Computed values

Within r2SCAN, tetragonal W6VTi (P4/mmm) is found to have an average Bader charge of Ti of 1.24 e, an average Bader charge of V of 0.85 e and an average Bader charge of W of -0.35 e.
C18H12N2O2 (P-1) was studied in r2SCAN+rVV10, where its average Bader charge of C equals 0.10 e, its average Bader charge of H equals 0.07 e, its average Bader charge of O equals -0.78 e and its average Bader charge of N equals -0.56 e.
Within r2SCAN, Pd3Ag (Imm2) is found to have an average Bader charge of Pd of -0.05 e and an average Bader charge of Ag of 0.16 e.
Within r2SCAN+rVV10, tetragonal Tl2RbFrCl8 (I-4) is found to have an average Bader charge of Fr of 0.89 e, an average Bader charge of Rb of 0.88 e, an average Bader charge of Tl of 1.36 e and an average Bader charge of Cl of -0.56 e.
orthorhombic YSb2 (Pnma) was studied in r2SCAN+rVV10, where its average Bader charge of Y equals 1.65 e and its average Bader charge of Sb equals -0.82 e.
Within r2SCAN, rhombohedral Mg3Sr2Ba2 (R-3m) is found to have an average Bader charge of Ba of 0.89 e, an average Bader charge of Sr of 1.02 e and an average Bader charge of Mg of -1.27 e.
Within r2SCAN+rVV10, C15H11FO (P-1) is found to have an average Bader charge of C of 0.07 e, an average Bader charge of H of 0.08 e, an average Bader charge of O of -1.19 e and an average Bader charge of F of -0.69 e.
Ba5Ga2Ge (I4/mcm) was studied in r2SCAN, where its average Bader charge of Ba equals 1.01 e, its average Bader charge of Ga equals -1.40 e and its average Bader charge of Ge equals -2.21 e.
Within r2SCAN+rVV10, Cs2SrMgI6 (Fm-3m) is found to have an average Bader charge of Cs of 0.87 e, an average Bader charge of Sr of 1.52 e, an average Bader charge of Mg of 1.69 e and an average Bader charge of I of -0.82 e.
rhombohedral Ni2FeY (R-3m) was studied in r2SCAN, where its average Bader charge of Y equals 1.57 e, its average Bader charge of Fe equals -0.06 e and its average Bader charge of Ni equals -0.75 e.
monoclinic Ga4Ca3Ge4 (C2/m) was studied in r2SCAN, where its average Bader charge of Ca equals 1.39 e, its average Bader charge of Ga equals -0.19 e and its average Bader charge of Ge equals -0.85 e.
Within r2SCAN+rVV10, rhombohedral Hf4GaSe8 (R-3m) is found to have an average Bader charge of Ga of 0.70 e, an average Bader charge of Hf of 2.01 e and an average Bader charge of Se of -1.09 e.
Within r2SCAN, hexagonal Rh3Sr5 (P6_3/mcm) is found to have an average Bader charge of Sr of 1.16 e and an average Bader charge of Rh of -1.94 e.
Within r2SCAN, monoclinic Sn5Ga2Au4 (C2/m) is found to have an average Bader charge of Au of -0.90 e, an average Bader charge of Ga of 0.57 e and an average Bader charge of Sn of 0.50 e.
Within r2SCAN, monoclinic Cu2Ni4La3 (C2/m) is found to have an average Bader charge of La of 1.23 e, an average Bader charge of Ni of -0.68 e and an average Bader charge of Cu of -0.48 e.
Within r2SCAN, monoclinic FeCr4 (C2/m) is found to have an average Bader charge of Cr of 0.12 e and an average Bader charge of Fe of -0.50 e.
Within r2SCAN, tetragonal Bi2YO4F (P4/mmm) is found to have an average Bader charge of Y of 2.28 e, an average Bader charge of Bi of 1.92 e, an average Bader charge of O of -1.32 e and an average Bader charge of F of -0.85 e.
Rb3CePu2O9 (Cm) was studied in r2SCAN+U, where its average Bader charge of Rb equals 0.85 e, its average Bader charge of Ce equals 2.37 e, its average Bader charge of Pu equals 2.62 e and its average Bader charge of O equals -1.13 e.
AcH2 (Fm-3m) was studied in r2SCAN, where its average Bader charge of Ac equals 1.67 e and its average Bader charge of H equals -0.84 e.
triclinic CuRuO5As (P-1) was studied in r2SCAN, where its average Bader charge of Cu equals 1.13 e, its average Bader charge of Ru equals 1.69 e, its average Bader charge of As equals 2.78 e and its average Bader charge of O equals -1.12 e.
Within r2SCAN+U, triclinic CaMn2Cm2Ti2O12 (P1) is found to have an average Bader charge of Ca of 1.60 e, an average Bader charge of Mn of 2.04 e, a ⟨q_Bader⟩(Cm) of 2.15 e, an average Bader charge of Ti of 2.36 e and an average Bader charge of O of -1.22 e.
ScHfZrAl (Pmmm) was studied in r2SCAN, where its average Bader charge of Sc equals 1.17 e, its average Bader charge of Hf equals -0.06 e, its average Bader charge of Zr equals 0.25 e and its average Bader charge of Al equals -1.37 e.
Within r2SCAN+rVV10, triclinic C12H10CuN2O8 (P-1) is found to have an average Bader charge of N of -1.33 e, an average Bader charge of H of 0.43 e, an average Bader charge of Cu of 1.22 e, an average Bader charge of C of 0.58 e and an average Bader charge of O of -1.23 e.
Within r2SCAN+rVV10, monoclinic UMg2Tl2Se6 (C2/m) is found to have an average Bader charge of Tl of 0.60 e, an average Bader charge of Mg of 1.68 e, an average Bader charge of U of 1.99 e and an average Bader charge of Se of -1.09 e.
Within r2SCAN+rVV10, triclinic C15H10F3N5O2 (P-1) is found to have an average Bader charge of C of 0.35 e, an average Bader charge of H of 0.17 e, an average Bader charge of O of -0.51 e, an average Bader charge of N of -0.77 e and an average Bader charge of F of -0.68 e.
C13H10BrNO (P21) was studied in r2SCAN+rVV10, where its average Bader charge of C equals 0.11 e, its average Bader charge of H equals 0.12 e, its average Bader charge of O equals -1.22 e, its average Bader charge of N equals -1.33 e and its average Bader charge of Br equals -0.10 e.
cubic LuB12 (Fm-3m) was studied in r2SCAN, where its average Bader charge of Lu equals 1.87 e and its average Bader charge of B equals -0.16 e.
BaAg2ZnF6 (P21/c) was studied in r2SCAN, where its average Bader charge of Ag equals 0.76 e, its average Bader charge of Ba equals 1.70 e, its average Bader charge of Zn equals 1.52 e and its average Bader charge of F equals -0.79 e.
triclinic PbMoO6Se (P-1) was studied in r2SCAN, where its average Bader charge of Pb equals 1.55 e, its average Bader charge of Mo equals 2.81 e, its average Bader charge of Se equals 2.10 e and its average Bader charge of O equals -1.08 e.
MgZr2Pt2 (P4/mbm) was studied in r2SCAN, where its average Bader charge of Mg equals 1.36 e, its average Bader charge of Zr equals 1.65 e and its average Bader charge of Pt equals -2.33 e.
monoclinic Ag2YAsSe4 (P2/m) was studied in r2SCAN, where its average Bader charge of Ag equals 0.42 e, its average Bader charge of Y equals 1.94 e, its average Bader charge of As equals 0.63 e and its average Bader charge of Se equals -0.85 e.
Fe3At8 (C2/m) was studied in r2SCAN+rVV10, where its average Bader charge of Fe equals 0.89 e and its average Bader charge of At equals -0.34 e.